DFT results

crystal  space group  case  functional  remark  result
α-quartz SiO2  #154  (Li_i–Mg_Si) defect complex, charge +1, spin 1, about C2 symmetry, nucleus: O with 1 Si at 1.68 Å and 1 Mg at 1.96 Å, with the most spin, mean of 2 alike  r²SCAN on HSE06 geometries  the ground state is unsure  oxygen-17 quadrupole coupling constant (QCC) -13.1 MHz; Voronoi spin population of the atom 0.779 electrons
amorphous form of InGaZnO4  -  In atom (bonded to 5 O; to 6 O without the defect; 2.47 Å from the defect) at an O vacancy holding one H (charge -1; as H on metal; the missing O was bonded to 1 In, 2 Ga and 1 Zn; nearest metals Zn at 1.9 Å, Ga at 1.9 Å, In at 2.5 Å, Ga at 2.9 Å and Ga at 3.1 Å)  r²SCAN  such values missed their lab check, which had only other elements; a learned potential made the glass; it may ionize in a larger cell; metals trap two of the electrons, and in HSE06 such forms are almost never as stable as charge +1; includes a lasting rearrangement of the glass  C_Q (e²qQ/h) of ¹¹⁵In 387 MHz; quadrupole asymmetry parameter η 0.30
4H-SiC  -  complex formed by silicon-site vanadium and antisite carbon on the silicon sublattice, 4H polytype, charge 0, spin 1/2, on the quasi-cubic site of Si and the quasi-cubic site of Si, about C1 symmetry, nucleus: C with 1 C at 1.62 Å, 2 Si at 1.93 to 1.94 Å and 1 V at 1.99 Å, 1.99 Å from the atom with the most spin  HSE06  -  A_iso(¹³C) -22.5 MHz; axial component b of the carbon-13 hyperfine tensor (A∥ = a + 2b) -1.50 MHz; Voronoi spin population of the atom -0.030 electrons; site-projected net spin of s character (PAW sphere) -0.004 electrons; p-projected spin magnetization within the atom's PAW sphere -0.029 electrons
ordered Hf0.5Zr0.5O2  #7  (Y_Hf–F_O) defect complex, polar orthorhombic phase, Hf and Zr in alternate (001) planes, charge +1, spin 1/2, on the O site with 2 Hf and 1 Zr at a mean 2.11 Å, about C1 symmetry, nucleus: Y with 1 F at 2.20 Å and 6 O at 2.20 to 2.35 Å, part of the defect, 2.35 Å from the atom with the most spin  PBEsol on HSE06 geometries  a lower, rearranged state exists  Voronoi spin population of the atom -0.001 electrons
polar orthorhombic HfO2 (space group Pca2_1) with 3.12% of the cations replaced by La and 3.12% by V  -  fully relaxed Hf30LaVO64 supercell, one special quasi-random structure  PBEsol  -  mean static relative permittivity at constant strain 26.3; clamped static relative permittivity along a (long axis) 23.7; κ along b (static, fixed strain) 28.5; polar-axis (c) static dielectric constant, strain-clamped 26.8
diamond cubic Si  Fd-3m  As on Si's site next to Zn on Si's site, net spin 1 μB at charge 0 and 0 μB at charge -1  r²SCAN  less sure for a partly filled level; depends on the cell's size; such energies were too low in their lab check  vertical emission energy for radiative electron capture at charge state 0 0.55 eV; vertical photoionization energy for electron emission from charge state -1 0.63 eV; photon energy of vertical emission on hole capture at charge -1, if radiative 0.15 eV; Franck-Condon photoionization energy for hole release from charge 0 0.22 eV
indium zinc oxide (amorphous, 1 In per 1 Zn)  -  In atom (bonded to 5 O; 3.56 Å from the defect) at interstitial H (charge -1; as H on metal; nearest metals Zn at 1.7 Å, In at 1.9 Å, Zn at 2.9 Å, Zn at 3.3 Å and Zn at 3.4 Å)  HSE06 on r²SCAN geometries  such values missed their lab check, which had only other elements; a learned potential made the glass; usually not the lowest form at this charge; includes a lasting rearrangement of the glass  C_Q (e²qQ/h) of ¹¹⁵In -178 MHz
polar orthorhombic ZrO2 (space group Pca2_1) with 3.12% of the cations replaced by Ba and 3.12% by W  -  stress-free, one Zr30BaWO64 SQS, most favourable unconstrained ferroelectric reversal path identified in a cell of 32 f.u.  PBEsol  not checked against measurements  ferroelectric switching barrier 16.1 meV per formula unit
clean Ta(110) surface  -  C atom (bonded to 2 O and C, and to Ta of the surface) of intact adsorbed acetic acid, adsorbate coverage of 0.81 per nm²  r²SCAN ΔSCF on r²SCAN+rVV10 geometries  at best metastable, as a reacted form is lower  C 1s core-level binding energy (CLBE, Fermi-level reference, aligned to one measured peak) 287.12 eV
O2 interstitial in amorphous In-Ga oxide with a cation ratio of In:Ga = 1:1  -  -  r²SCAN  a learned potential made the glass; not checked against measurements; only 4 of 8 sites gave a value; it may sooner change its charge at most sites; a lower hop is often missed; one hop doesn't show how mobile it is; the sites that gave a value needn't be typical  standard deviation of the lowest single-hop O2 migration barrier over void-adjacent sites in charge state 0 0.60 eV
initially bare Al(111), then modified (added Br: 4.8 per nm²)  -  recoil ejection of Br from the surface, kick along the outward normal to the Br atom, which has 1 Br-Al bond to the surface and is outermost, 0.83 nm² cell at 0 K, one trajectory after a recoil of 3.912 eV, the departing fragment being the kicked atoms with any ligands that hung on them, less any that have broken away  r²SCAN molecular dynamics  -  restoring force acting on the outgoing fragment, t = 16.99 fs 1.12 eV/Å; restoring force acting on the outgoing fragment, t = 36.05 fs 1.65 eV/Å; restoring force acting on the outgoing fragment, t = 57.65 fs 1.69 eV/Å; restoring force acting on the outgoing fragment, t = 81.03 fs 0.60 eV/Å; restoring force acting on the outgoing fragment, t = 108.3 fs 0.85 eV/Å; restoring force acting on the outgoing fragment, t = 143.36 fs 1.15 eV/Å
the reaction Rh(CH2CHCH2)3* → Rh(CH2CHCH2)2* + CH2CHCH2* on Rh(111) precovered with 3.8 NH per nm²  -  1.57 nm² cell  harmonic transition-state theory on optB88-vdW//rev-vdW-DF2  the same calculation in rev-vdW-DF2 missed its lab check on clean surfaces' barriers; only an estimate, as no saddle converged; may be too fast, as any rise to the separated fragments isn't counted  log10 of the rate constant of the forward reaction in s⁻¹ at 200 °C 7.5
first intermediate of Si–O bond scission in SiF3-OSi(OH)3 (SiO2 cluster model) by aqueous OH⁻  -  6 further explicit waters, etchant at 1 mol/L, associative path; at this point: adduct  B3LYP-D4/C-PCM  -  Si–O distance to the leaving group 1.621 Å
single Bi adatom at a close-packed step of fcc Co(100)  -  -  transition-state theory on RPBE  the same calculation in r2SCAN+rVV10 missed its lab check on barriers; the prefactor is assumed, and may be tenfold off  per-path rate constant for interlayer exchange down the step at 25 °C 0.00041 s⁻¹; per-path rate constant for interlayer exchange down the step at 100 °C 0.55 s⁻¹; per-path rate constant for interlayer exchange down the step at 250 °C 2000 s⁻¹; per-path rate constant for interlayer exchange down the step at 400 °C 190000 s⁻¹
gallium zinc oxide (amorphous, 5 Ga per 1 Zn)  -  O atom (bonded to 3 Ga; 2.63 Å from the defect) at an O vacancy (charge 0; the missing O was bonded to 3 Ga; nearest metals Ga at 1.4 Å, Ga at 1.6 Å, Ga at 2.6 Å, Ga at 3.3 Å and Ga at 3.3 Å)  r²SCAN  not checked against measurements; a learned potential made the glass; includes a lasting rearrangement of the glass; with the core hole its sign may differ  ΔEB(O 1s, initial state) with respect to the pristine-film O average 0.15 eV; initial-state contribution to the O 1s binding energy shift, referenced to the same atom with no defect present 0.17 eV
diamond (C)  -  (C_i–Ge_C) defect complex, charge -1, Cs symmetry, local vibrational mode: the 2nd highest of 5 found about its light atoms  r²SCAN  the defect has a further local mode, which wasn't calculated  fractional contribution of the defect's carbon atom to the kinetic energy of the mode 0.54; E_kin(atom)/E_kin(mode) for one C at 1.40 Å from the defect C 0.21; E_kin(atom)/E_kin(mode) for one C at 1.38 Å from the defect C 0.20; E_kin(atom)/E_kin(mode) for one C at 1.32 Å from the defect C 0.04; angular deviation from ⟨111⟩ of the motion of the carbon atom in the defect 11 deg
reaction Zr(N(CH3)2)3(Cp)* → Zr(cyclo[CCHCHCHCH])(N(CH3)2)3* + H* on Si-terminated ZrSi2(021) (axes c < a < b)  -  -  harmonic transition-state theory on optB88-vdW//rev-vdW-DF2  the same calculation in rev-vdW-DF2 missed its lab check on barriers  log10 of the rate constant of the forward reaction in s⁻¹ at 200 °C 5.3; log10 of the rate constant of the forward reaction in s⁻¹ at 300 °C 6.3; log10 of the rate constant of the forward reaction in s⁻¹ at 400 °C 7.0; log10 of the reverse rate coefficient in s⁻¹ per surface site at 300 °C, for unit coverages of the reacting species -1.1; log10 of the reaction probability per incident gas molecule at 300 °C -2.0
HN(CH3)2 on the Al/Cu-terminated (101) facet of the θ phase of CuAl2  -  -  detailed balance with unit sticking on optB88-vdW//rev-vdW-DF2  the same calculation in rev-vdW-DF2 missed its lab check on binding energies  lg(k_des/s⁻¹) at T = 200 °C 5.2; lg(k_des/s⁻¹) at T = 300 °C 7.1; lg(k_des/s⁻¹) at T = 400 °C 8.4
baddeleyite (ZrO2)  -  (Nb_Zr–Ga_Zr) defect complex, charge -1, spin 1/2, about C1 symmetry, nucleus: Zr with 7 O at 2.06 to 2.27 Å, 3.43 Å from the atom with the most spin  r²SCAN on HSE06 geometries  not checked against measurements  e²qQ/h (⁹¹Zr) -23.0 MHz
perovskite-type SrZrO3/BaZrO3 superlattice with (111) interfaces  -  3/1 cation-layer repeat, stress σ = 0, SG P21, axes apc ≤ bpc ≤ cpc  PBEsol on r²SCAN+rVV10 geometries  this method missed its lab check  aa component of the electronic dielectric tensor 4.73; bb component of the electronic dielectric tensor 4.75; ε^∞_cc 4.75
a bilayer of PtSSe (Se-Pt-S from the bottom) on GaS sliding from AbbA BaC to AbbA CbA stacking  -  sites lettered from the bottom, anions in capitals, strained to a common lattice  LDA  not checked against measurements  cell parameter a 3.562 Å; change in electrostatic potential difference across the slab (vacuum above minus vacuum below) -87.9 mV; switchable P_2D (half the absolute change in vertical dipole per area) 0.389 pC/m; ΔE_slide out of AbbA BaC stacking 16.44 meV per unit cell; sliding barrier per area (out of AbbA BaC stacking) 1.496 meV/Å²; sliding energy barrier out of the AbbA CbA stacking 12.54 meV per unit cell
Pd2Si  #189  Ta_Si defect, most stable of the symmetry-inequivalent sites  r²SCAN  not checked against measurements  heat of solution of tantalum (references: bulk Ta and bulk Si) 1.80 eV
N diffusion toward the bulk at the (111) face of Ni in its ferromagnetic state  -  N overlayer of areal density 4.2 nm⁻² (2 atoms per cell), most weakly held atom penetrating from its optimal site no more than 2.15 Å beneath the surface to its optimal site 2.15 to 4.3 Å beneath it, remainder left adsorbed  RPBE on rescaled rev-vdW-DF2 geometries  not checked against measurements; not the effective barrier, as the route passes a lower minimum that would trap the atom  energy of the saddle point relative to the starting site, without zero-point energy 1.78 eV
bare RuO2(110)  -  etch step *Ru + *OH + HCl(g) → *Ru-Cl + H2O(g) (HCl turning OH into H2O; once the site has reacted with 1 HCl), 1.18 nm² cell  rev-vdW-DF2//r²SCAN+rVV10  not checked against measurements; a better way to the gas may need less; its electronic state is in doubt; no saddle was found; r2SCAN+rVV10's magnetism here may be an artefact  effective activation energy Ea,eff (largest uphill climb from any state to a later one, desorption included) 2.23 eV
zincblende Si0.5Ge0.5  #216  Au_Si defect, an ordered alloy, charge +1, spin 1, about C1 symmetry  r²SCAN on HSE06 geometries  the ground state is unsure  N↑ − N↓ summed over all Au atoms 0.30 electrons; N↑ − N↓ summed over all Ge atoms 1.14 electrons; N↑ − N↓ summed over all Si atoms 0.55 electrons
one Ne atom on free-standing monolayer 1H-MoS2 with a vacancy of one Mo and all its six S neighbours  -  -  r²SCAN+rVV10  r2SCAN+rVV10 missed its lab check on the few such cases measured  energy of the physisorbed state relative to the separated adsorbate and surface -0.082 eV
cleavage of AlH2I* into AlH2* and I* on Al/Cu-terminated η2-CuAl(001) (setting with b shortest and a longest)  -  -  optB88-vdW//rev-vdW-DF2  this method puts whole depositions too far uphill  reaction energy with each species adsorbed separately -0.14 eV
AlN  -  O_i defect, overall spin moment 1 μB when the defect charge is -1, 0 μB when it is -2, metastable arrangement when it is -1  HSE06  one charge is never the lowest (negative U)  (-/2-) double acceptor level above the valence band 2.37 eV; (-/2-) double acceptor level below the conduction band 3.22 eV
reaction Al(C2H5)2(Cp)* → Al(C2H5)(Cp)* + C2H5* on Al-terminated NiAl(100)  -  -  harmonic transition-state theory on optB88-vdW//rev-vdW-DF2  the same calculation in rev-vdW-DF2 missed its lab check on barriers  log10 of the reaction probability per incident gas molecule at 300 °C 0.0
CH3CH2OH* + F* → CH3CH2O* + HF* on Ru(0001) (11.8 F/nm² precoverage)  -  lateral cell area: 1.02 nm²  r²SCAN+rVV10//rev-vdW-DF2  the same calculation in rev-vdW-DF2 missed its lab check on clean surfaces' barriers; it binds differently on the clean surface  transition-state energy relative to that on the clean surface, both referenced to the gas phase 1.45 eV
aqueous-phase reaction Co(CH2N5)2(H2O)4 → Co(CH2N5)2(OH)(H2O)⁻ + 2 H2O + H⁺  -  ligand, in any protonation state: 5-aminotetrazolate  r²SCAN-D4/SMD//B3LYP-D4 with 12 explicit outer waters  the same calculation in ωB97M-V/SMD missed its lab check; the method's mean absolute error on like measurements is 2.6 log units  acid ionization constant (pK_a) at 25 °C 6.8
amorphous mixed oxide of indium, gallium and zinc in the atomic proportions 10:1:1  -  O atom (bonded to 3 In and 1 Ga; 3.81 Å from the defect) at interstitial H (charge -1; as H on metal; nearest metals In at 1.9 Å, In at 2.1 Å, Ga at 2.3 Å, Ga at 2.6 Å and In at 2.8 Å)  LAK on r²SCAN geometries  such values missed their lab check; a learned potential made the glass; usually not the lowest form at this charge  C_Q (e²qQ/h) of ¹⁷O -2.18 MHz